Calculated properties

Calculations on the reaction Si-CH3 + HF → Si-F + CH4 of one molecule with one Si-CH3 bond in organosilicate glass (SiCOH) with two methyl groups to three Si (modelled as Si27C18O45H54) (at one 1.83 Å bond picked for a low transition state, with the attacked Si bonded to 3 O and 1 C, and the leaving C to 3 H and 1 Si at angles of 109°, 110° and 113° to the bond) with PBE0-D3(BJ) on r²SCAN+rVV10 geometries (remark: not checked against measurements; the glass is a bond-switching model) yield an energy of the pre-reaction complex relative to the gas-phase molecule and the bare glass of -0.29 eV.
Calculations on the reaction Si-Si + HF → Si-F + H-Si of one molecule with one Si-Si bond in silicon-rich amorphous SiN:H containing 13 at.% hydrogen (modeled as Si52N56H16) (at one 2.44 Å bond picked for a low product, with the attacked Si bonded to 3 N and 1 Si, and the leaving Si to 3 N and 1 Si at angles of 90°, 114° and 119° to the bond) with rev-vdW-DF2 on r²SCAN+rVV10 geometries (remark: not checked against measurements; the glass is a bond-switching model) yield an energy of the pre-reaction complex relative to the gas-phase molecule and the bare glass of 0.83 eV.
Calculations on the reaction Si-H + H2 → Si-H + H2 of one molecule with one Si-H bond in hydrogenated amorphous silicon carbonitride (SiCN:H) with 39% H (modelled as Si36N22C28H54) (at one 1.49 Å bond picked for a low transition state, with the attacked Si bonded to 1 H, 2 N and 1 C, and the leaving H to 1 Si) with PBE0-D3(BJ) on r²SCAN+rVV10 geometries (remark: not checked against measurements; the glass is a bond-switching model) yield an energy of the pre-reaction complex relative to the gas-phase molecule and the bare glass of -0.14 eV.
With r²SCAN on r²SCAN+rVV10 geometries, we obtain for the reaction Si-O + HF → Si-F + H-O of one molecule with one Si-O bond in normal-density amorphous SiO2 generated by bond switching (at one 1.62 Å bond picked for a low transition state, with the attacked Si bonded to 4 O, and the leaving O to 2 Si at an angle of 122° to the bond) (remark: not checked against measurements; the glass is a bond-switching model) an energy of the pre-reaction complex relative to the gas-phase molecule and the bare glass of -0.36 eV.
With rev-vdW-DF2 on r²SCAN+rVV10 geometries, we obtain for the reaction Si-O + H2O → Si-OH + H-O of one molecule with one Si-O bond in borophosphosilicate glass with a 3:2:14 molar ratio of boron to phosphorus to silicon (model composition Si28B6P4O75) (at one 1.64 Å bond picked as typical, with the attacked Si bonded to 4 O, and the leaving O to 2 Si at an angle of 128° to the bond) (remark: not checked against measurements; the glass is a bond-switching model) an energy of the pre-reaction complex relative to the gas-phase molecule and the bare glass of -0.46 eV.
With rev-vdW-DF2 on r²SCAN+rVV10 geometries, we obtain for the reaction B-N + HF → B-F + H-N of one molecule with one B-N bond in SiBCN glass (H atomic fraction 8%, model stoichiometry Si28B24N54C8H10) (at one 1.51 Å bond picked as typical, with the attacked B bonded to 2 N and 1 C, and the leaving N to 1 B and 2 Si at angles of 124° and 140° to the bond) (remark: not checked against measurements; the glass is a bond-switching model; this glass's gap and easiest reactions may be those of defects) an energy of the pre-reaction complex relative to the gas-phase molecule and the bare glass of 0.39 eV.
With r²SCAN+rVV10, we obtain for the reaction Si-Si + HCl → Si-Cl + H-Si of one molecule with one Si-Si bond in Si40C44H60 model of a-SiC:H at 42 at% H (at one 2.49 Å bond picked for a low product, with the attacked Si bonded to 1 H, 2 C and 1 Si, and the leaving Si to 3 C and 1 Si at angles of 98°, 107° and 135° to the bond) (remark: not checked against measurements; the glass is a bond-switching model) an energy of the pre-reaction complex relative to the gas-phase molecule and the bare glass of 0.29 eV.
With PBE0-D3(BJ) on r²SCAN+rVV10 geometries, we obtain for the reaction Si-N + H2O → Si-OH + H-N of one molecule with one Si-N bond in amorphous SiOCN with 11% H (modelled as Si40O40N18C10H14) (at one 1.76 Å bond picked as typical, with the attacked Si bonded to 2 O and 2 N, and the leaving N to 3 Si at angles of 119° and 124° to the bond) (remark: not checked against measurements; the glass is a bond-switching model; includes a lasting rearrangement of the glass) an energy of the pre-reaction complex relative to the gas-phase molecule and the bare glass of -0.56 eV.
Calculations on the reaction Si-O + NH3 → Si-NH2 + H-O of one molecule with one Si-O bond in organosilicate glass (SiCOH) with 25% of its bridges as Si-CH2-Si (Si32C16O48H32 model) (at one 1.62 Å bond picked for a low transition state, with the attacked Si bonded to 4 O, and the leaving O to 2 Si at an angle of 135° to the bond) with rev-vdW-DF2 on r²SCAN+rVV10 geometries (remark: not checked against measurements; the glass is a bond-switching model) yield an energy of the pre-reaction complex relative to the gas-phase molecule and the bare glass of -0.15 eV.
With PBE0-D3(BJ) on r²SCAN+rVV10 geometries, we obtain for the reaction Si-C + NH3 → Si-NH2 + H-C of one molecule with one Si-C bond in non-crystalline SiCN hydrogenated to 21 at.% H (cell formula Si46N32C26H28) (at one 1.96 Å bond picked for a low transition state, with the attacked Si bonded to 1 H and 3 C, and the leaving C to 4 Si at angles of 87°, 99° and 117° to the bond) (remark: not checked against measurements; the glass is a bond-switching model; this glass's gap and easiest reactions may be those of defects) an energy of the pre-reaction complex relative to the gas-phase molecule and the bare glass of -0.36 eV.
Calculations on the reaction Si-O + NH3 → Si-NH2 + H-O of one molecule with one Si-O bond in silicon oxycarbide (amorphous, 9 at% C, 0 at% H, model formula Si42C10O64) (at one 1.61 Å bond picked as typical, with the attacked Si bonded to 4 O, and the leaving O to 2 Si at an angle of 122° to the bond) with r²SCAN on r²SCAN+rVV10 geometries (remark: not checked against measurements; the glass is a bond-switching model) yield an energy of the pre-reaction complex relative to the gas-phase molecule and the bare glass of -0.15 eV.